With MS0, we obtain for a (010) slab of WTiO5 [Cm] (9.4 Å film) (remark: doubtful: it includes the strain energy of another functional's geometry) a surface energy of 0.82 J/m².
With r2SCAN, we obtain for a (010) slab of Hg4MgTe5 [R3m] (9.2 Å film) a surface energy of 0.18 J/m².